Computed values

crystal & theory & remark & transition-state energy relative to the adsorbed reactant [eV] \\
\hline
C–N bond cleavage in chemisorbed CN, leaving C and N adatoms on Mo(321) & optB88-vdW//rev-vdW-DF2 & the same calculation in rev-vdW-DF2 missed its lab check & 1.10 \\
*SiF(CH3)2 → *Si(CH3)2 + *F over Ru(0001) & r2SCAN+rVV10//rev-vdW-DF2 & the same calculation in rev-vdW-DF2 missed its lab check & 0.89 \\